Computed values

| formula | case | functional | remark | result |
|---|---|---|---|---|
| SiH3Br on the Si-terminated (111) surface of C54-phase TiSi2 | - | rev-vdW-DF2 | a pose with a barely broken bond is lower; some starts fell apart, so it may be short-lived | zero-point energy change on adsorption 0.02 eV; net Bader charge on the adsorbate -0.03 e; work function change on adsorption (one adsorbate per 1.36 nm²) -0.10 eV; highest harmonic wavenumber of the adsorbate 2188 cm-1 |
| O2 adsorbed on Si-terminated HfSi(210) (axes b < c < a) | - | rev-vdW-DF2 | some starts fell apart, so it may be short-lived | zero-point energy change on adsorption 0.03 eV; net Bader charge on the adsorbate -1.20 e; work function change on adsorption (one adsorbate per 1.07 nm²) 0.38 eV; highest harmonic wavenumber of the adsorbate 802 cm-1 |
| AlCpCl2 adsorbed on Al-terminated γ-TiAl(110) | - | rev-vdW-DF2 | - | zero-point energy change on adsorption -0.02 eV; net Bader charge on the adsorbate -1.34 e; work function change on adsorption (one adsorbate per 1.37 nm²) 0.05 eV; highest harmonic wavenumber of the adsorbate 3138 cm-1 |
| Co(CO)4 adsorbed on the Co(0001) surface | - | rev-vdW-DF2 | a ligand is bound by another atom than usual | zero-point energy change on adsorption -0.09 eV; net Bader charge on the adsorbate -1.70 e; work function change on adsorption (one adsorbate per 0.85 nm²) 0.52 eV; highest harmonic wavenumber of the adsorbate 1547 cm-1 |
| Si-terminated IrSi(011) slab (axes b < a < c) carrying adsorbed SiCl3CH2CHCH2 | - | rev-vdW-DF2 | - | zero-point energy change on adsorption 0.03 eV; net Bader charge on the adsorbate -0.74 e; work function change on adsorption (one adsorbate per 1.57 nm²) 0.09 eV; highest harmonic wavenumber of the adsorbate 2996 cm-1 |
| CH3CHCH2 adsorbed on the Mo(321) surface | - | rev-vdW-DF2 | - | zero-point energy change on adsorption -0.04 eV; net Bader charge on the adsorbate -0.64 e; work function change on adsorption (one adsorbate per 1.11 nm²) -0.44 eV; highest harmonic wavenumber of the adsorbate 3029 cm-1 |
| RuOF2 adsorbed on Ru(0001) | - | rev-vdW-DF2 | some starts fell apart, so it may be short-lived | zero-point energy change on adsorption 0.03 eV; net Bader charge on the adsorbate -1.08 e; work function change on adsorption (one adsorbate per 1.02 nm²) 0.82 eV; highest harmonic wavenumber of the adsorbate 603 cm-1 |
| Al(C2H5)2Cp adsorbed on Al/Rh-terminated RhAl(110) | - | rev-vdW-DF2 | - | zero-point energy change on adsorption -0.01 eV; net Bader charge on the adsorbate -0.07 e; work function change on adsorption (one adsorbate per 1.77 nm²) -0.64 eV; highest harmonic wavenumber of the adsorbate 3088 cm-1 |
| cyclo-CH(CH3)CH2CH2CH2CH2 adsorbed on Ir(111) | - | rev-vdW-DF2 | - | zero-point energy change on adsorption -0.09 eV; net Bader charge on the adsorbate 0.09 e; work function change on adsorption (one adsorbate per 1.03 nm²) -0.86 eV; highest harmonic wavenumber of the adsorbate 2996 cm-1 |
| AlHI2 on Al-terminated Al3Ta(110) | - | rev-vdW-DF2 | - | zero-point energy change on adsorption 0.03 eV; net Bader charge on the adsorbate -0.94 e; work function change on adsorption (one adsorbate per 1.4 nm²) 0.28 eV; highest harmonic wavenumber of the adsorbate 1261 cm-1 |
| AlH2Cp adsorbed on Al/Sc-terminated Al3Sc(111) | - | rev-vdW-DF2 | some starts fell apart, so it may be short-lived | zero-point energy change on adsorption 0 eV; work function change on adsorption (one adsorbate per 1.16 nm²) -0.31 eV; highest harmonic wavenumber of the adsorbate 3129 cm-1 |
| CH3NC(CH3)NCH2/CoAl(110) with mixed Al/Co termination | - | rev-vdW-DF2 | - | zero-point energy change on adsorption 0.05 eV; net Bader charge on the adsorbate -1.44 e; work function change on adsorption (one adsorbate per 0.91 nm²) -0.97 eV; highest harmonic wavenumber of the adsorbate 3033 cm-1 |
| SiI3OC(CH3)(CHC(CH3)(O)) adsorbed on Si-terminated MnP-type RhSi(011) (axes b < a < c) | - | rev-vdW-DF2 | a lower, chelated state may have been missed | zero-point energy change on adsorption -0.01 eV; net Bader charge on the adsorbate -1.27 e; work function change on adsorption (one adsorbate per 1.58 nm²) -0.35 eV; highest harmonic wavenumber of the adsorbate 3081 cm-1 |
| CH3OH adsorbed on the W(110) surface | - | rev-vdW-DF2 | - | zero-point energy change on adsorption 0.05 eV; net Bader charge on the adsorbate -0.01 e; work function change on adsorption (one adsorbate per 1.14 nm²) -0.75 eV; highest harmonic wavenumber of the adsorbate 3494 cm-1 |
| CH3F adsorbed on Ni/Si-terminated NiSi(010) (axes b < a < c) | - | rev-vdW-DF2 | - | zero-point energy change on adsorption 0.02 eV; net Bader charge on the adsorbate -0.04 e; work function change on adsorption (one adsorbate per 1.16 nm²) -0.47 eV; highest harmonic wavenumber of the adsorbate 3045 cm-1 |
| CH3OH bound to the silicon-terminated (10-11) face of hexagonal-phase MoSi2 | - | rev-vdW-DF2 | - | zero-point energy change on adsorption 0.05 eV; net Bader charge on the adsorbate -0.07 e; work function change on adsorption (one adsorbate per 1.07 nm²) -0.73 eV; highest harmonic wavenumber of the adsorbate 3277 cm-1 |
| TaBr3 adsorbed on Si-terminated TaSi2(10-12) | - | rev-vdW-DF2 | the surface itself rearranges | zero-point energy change on adsorption 0.03 eV; net Bader charge on the adsorbate -0.22 e; work function change on adsorption (one adsorbate per 1.53 nm²) 0.18 eV; highest harmonic wavenumber of the adsorbate 220 cm-1 |
| CH3CHO* on mixed Ru/Si-terminated RuSi(110) (CsCl structure) | - | rev-vdW-DF2 | - | zero-point energy change on adsorption 0.06 eV; net Bader charge on the adsorbate -0.94 e; work function change on adsorption (one adsorbate per 0.97 nm²) -0.05 eV; highest harmonic wavenumber of the adsorbate 3014 cm-1 |
| Cl* on Co/Si-terminated CoSi(100) | - | rev-vdW-DF2 | - | zero-point energy change on adsorption 0.03 eV; net Bader charge on the adsorbate -0.65 e; work function change on adsorption (one adsorbate per 1.17 nm²) 0.15 eV; highest harmonic wavenumber of the adsorbate 245 cm-1 |
| SiCl2F2 adsorbed on Si-terminated Mo3Si(110) | - | rev-vdW-DF2 | - | zero-point energy change on adsorption 0.02 eV; net Bader charge on the adsorbate -0.05 e; work function change on adsorption (one adsorbate per 1.35 nm²) -0.03 eV; highest harmonic wavenumber of the adsorbate 945 cm-1 |
| SiI2/CoSi2(110) with mixed Co/Si termination | - | rev-vdW-DF2 | an adsorbate has partly split | zero-point energy change on adsorption 0.02 eV; net Bader charge on the adsorbate -0.24 e; work function change on adsorption (one adsorbate per 1.21 nm²) 0.00 eV; highest harmonic wavenumber of the adsorbate 267 cm-1 |
| Si-terminated TiSi(210) (lattice constants b < c < a) with adsorbed CH3Br | - | rev-vdW-DF2 | - | zero-point energy change on adsorption 0.02 eV; net Bader charge on the adsorbate -0.04 e; work function change on adsorption (one adsorbate per 0.97 nm²) -0.66 eV; highest harmonic wavenumber of the adsorbate 3102 cm-1 |
| HiPr-amd adsorbed on Ni-terminated δ-Ni2Si(100) (axes b < a < c) | HiPr-amd: N,N'-diisopropylacetamidine | rev-vdW-DF2 | - | zero-point energy change on adsorption 0.06 eV; net Bader charge on the adsorbate 0.07 e; work function change on adsorption (one adsorbate per 1.57 nm²) -1.19 eV; highest harmonic wavenumber of the adsorbate 3150 cm-1 |
| SiClF3 on Si-terminated NiSi2(111) | - | rev-vdW-DF2 | - | zero-point energy change on adsorption 0.02 eV; net Bader charge on the adsorbate -0.05 e; work function change on adsorption (one adsorbate per 1.15 nm²) 0.01 eV; highest harmonic wavenumber of the adsorbate 962 cm-1 |